At the PBEsol level, ordered Sn0.25Ge0.25Si0.5O2 (Imm2) (-1% biaxial strain in the (001) plane) shows a harmonic average of the effective mass of holes over crystal directions of 1.277 m_0, a strain energy Es of 2.574 meV/atom and an average of the two in-plane principal stresses (tension taken as positive) of -4.051 GPa.

At the LAK level, Al2B3N5 (Cm) (-4.5% biaxial strain in the (001) plane) shows a calculated smallest valence-to-conduction band gap at the same k-point of 3.567 eV.

At the r²SCAN level, Na2CdSnTe4 (I-42m) shows a calculated bandgap of 0.54 eV.

At the PBEsol level, In6P5As (Cm) (-2% uniaxial strain along [001]) shows a calculated bandgap of 0.37 eV.

At the PET-OMAD-S (machine-learned potential) level, Hf3Si3N8 (R-3m) shows a Hill-averaged shear modulus GH of 145.5 GPa, an aggregate Young's modulus Y (VRH) of 364.2 GPa, a C11 of 448.2 GPa, a C12 of 145.1 GPa, a C13 of 126.0 GPa and a C33 of 509.8 GPa.

At the AM05 level, orthorhombic tridymite (SiO2) (C2221) shows a calculated bandgap of 5.83 eV. Experimentally, SiO2 (phase not stated) has a band gap of 9.0 eV (indirect).

According to r²SCAN, K2TlFeF6 (Fm-3m) has a max. atomic spin moment ms of 4.270 Bohr magnetons.

According to PBEsol, Ti2RuAl (P4/mmm) has a formation enthalpy of -0.48 eV per atom.

At the PET-MAD-S 1.6 (machine-learned potential) level, zincite (ZnO) (+1.5% biaxial strain in the (0001) plane) shows a lowest ω_opt(Γ) (< 0 if imaginary) of 95.67 cm-1.

According to PBEsol, LaYSc2O6 (I-42m) (+1.5% biaxial strain in the (110) plane) (remark: doubtful) has a harmonic average of the effective mass of holes over crystal directions of 0.958 m_0.

At the PBE level, TiW3 (P2/m) (-1.5% uniaxial strain along [001]) shows an atomic volume of 15.9 Å³ per atom.

At the PET-OMat-S (machine-learned potential) level, Co3Cu3Sb2 (P4mm) shows a bulk modulus of 124 GPa.

At the PET-OMAD-S (machine-learned potential) level, ordered Au3Sn0.5Ge0.5 (Pmm2) shows a lowest ω_opt(Γ) (< 0 if imaginary) of 39.93 cm-1.

At the MACE-MPA-0 (machine-learned potential) level, CsLiNiF6 (F-43m) (remark: without LO-TO splitting) shows an ω_max(Γ) of 534 cm-1.

At the PBE+D3(BJ) level, ordered VS1.5Se0.5 (P3m1) (on the lattice of Hf2S3Se) shows a mean nearest-neighbour (NN) spacing of 2.482 angstrom and a mean V-site bond distance (CN = 6) of 2.496 angstrom.

At the HSE06 level, Ba2FeTaO6 (Fm-3m) shows a max. atomic spin moment ms of 4.230 Bohr magnetons.